[r2SCAN] ordered In₀.₂Al₀.₈Sb [Cm]: formation energy per atom = -0.26 eV per atom
[HSE06] fluorite CaF₂: calculated band gap Eg = 9.39 eV; vs experiment: band gap 12.0 eV (fluorite)